Computed values

YLuSi₂O₇ (C2), (001) plane strained biaxially by +1.6%, remaining dimensions unchanged / PET-OMAD-S (machine-learned potential) / strain energy Es 5.816 meV/atom / average in-plane stress (σxx + σyy)/2 (tensile > 0) 4.419 GPa
HfZr2TiO8 (Cmm2), +1.6% biaxial strain in the (001) plane / PBE / strain energy Es 5.925 meV/atom / average in-plane stress (σxx + σyy)/2 (tensile > 0) 4.940 GPa
Fe2CoNi (P4mm), -0.75% uniaxial strain along [100] / MACE-MPA-0 (machine-learned potential) / strain energy Es 0.338 meV/atom / uniaxial stress (tension positive) -1.274 GPa
ordered Ga₁.₅Al₁.₅N₂P (Cm), biaxially strained by -3.6% in the (001) plane / PET-MAD-S 1.6 (machine-learned potential) / strain energy Es 28.14 meV/atom / average in-plane stress (σxx + σyy)/2 (tensile > 0) -9.517 GPa
KNaNiF₄ (I4mm), uniaxial [110] strain of -2% / PET-OMat-S+D3(BJ) (machine-learned potential) / strain energy Es 1.158 meV/atom / uniaxial stress (tension positive) -1.332 GPa
CdBrI, freestanding sheet, biaxial in-plane strain ε = +0.8% / PBE / strain energy Es 0.652 meV/atom / mean normal membrane stress (tension positive) 0.263 N/m
SnSb2Te4 (R-3m), -1.2% uniaxial strain along [11-20] / rev-vdW-DF2 / strain energy Es 0.749 meV/atom / uniaxial stress (tension positive) -0.616 GPa
Sn₃S₅Se (P3m1), ε = +3% along [0001], all other strain components zero / SevenNet-l3i5+D3(BJ) (machine-learned potential) / strain energy Es 1.509 meV/atom / uniaxial stress (tension positive) 0.624 GPa
SrAgBi (P6₃/mmc), +1.12% shear deformation between [112̄0] and [0001] / PBE / strain energy Es 0.213 meV/atom / stress in shear 0.196 GPa
Nb8AsP7 (C2), +3% shear strain between [100] and [010] / MACE-MPA-0 (machine-learned potential) / strain energy Es 4.253 meV/atom / stress in shear 2.888 GPa
alpha-zirconium monosilicide, biaxially strained by -0.75% in the (010) plane / PET-OMAD-S (machine-learned potential) / strain energy Es 1.614 meV/atom / average in-plane stress (σxx + σyy)/2 (tensile > 0) -2.054 GPa
ordered Sn₀.₁Ge₀.₈Si₀.₁ (Cm), biaxially strained by +1.5% in the (001) plane / SevenNet-0 (machine-learned potential) / strain energy Es 1.858 meV/atom / average in-plane stress (σxx + σyy)/2 (tensile > 0) 0.828 GPa
ordered Ga₀.₅Al₀.₅As (C222), (010) plane strained biaxially by +3%, remaining dimensions unchanged / PET-OMAD-S (machine-learned potential) / strain energy Es 17.48 meV/atom / average in-plane stress (σxx + σyy)/2 (tensile > 0) 3.859 GPa
ordered AlSe₀.₇₅S₀.₂₅ (P3m1), biaxially strained by +1.6% in the (0001) plane / PBEsol+D3(BJ) / strain energy Es 4.287 meV/atom / average in-plane stress (σxx + σyy)/2 (tensile > 0) 1.811 GPa
ordered Mg₀.₅Cd₀.₅S (R3m), biaxially strained by +1% in the (0001) plane / PET-OMat-S (machine-learned potential) / strain energy Es 1.554 meV/atom / average in-plane stress (σxx + σyy)/2 (tensile > 0) 0.969 GPa
RuNbO₄ (Cmmm), (001) plane strained biaxially by +2.4%, remaining dimensions unchanged / MACE-MPA-0 (machine-learned potential) / strain energy Es 15.46 meV/atom / average in-plane stress (σxx + σyy)/2 (tensile > 0) 8.468 GPa